Task: estimate the RPBE//rev-vdW-DF2 result for HCOOH* dissociating to CHOH* + O* on Ir(111) at 2.5 Me-amd/nm² (1.61 nm² cell, Me-amd: N,N'-dimethylacetamidinate) (remark: not checked against measurements).
Answer: ΔEr (each adsorbed species calculated separately) 0.92 eV

Q: What does RPBE//rev-vdW-DF2 give for the dissociation of adsorbed AlH(CH3)2 into adsorbed AlH(CH3) and CH3 on the Al/Ni-terminated NiAl(110) surface bearing 3.2 CH2CHCH2 per nm² (0.94 nm² cell) (remark: this method puts whole depositions too far uphill)?
A: The ΔEr (each adsorbed species calculated separately) is 0.00 eV.